First-principles data

DD-PBE0 on HSE06 geometries run on gallium nitride, defect pair of substitutional Mg on the Ga site and substitutional Mn on the Ga site (Mg_Ga–Mn_Ga), charge 0, spin 3/2, about Cs symmetry, nucleus: Ga with 4 N at 1.94 to 1.95 Å, 3.22 Å from the atom with the most spin, mean of 2 alike finished: ⁶⁹Ga nuclear quadrupole coupling eQV_zz/h = 5.00 MHz, integrated spin magnetization in the atom's Voronoi volume = 0.013 electrons